| Compound | Space group | System | Theory | Remark | Density of states within about 0.2 eV of the Fermi energy [states/eV per atom] |
|---|---|---|---|---|---|
| Nb2WS6 | C2/m, No. 12 | atomically thin sheet, number of layers: 2 | LDA | doubtful | 0.347 |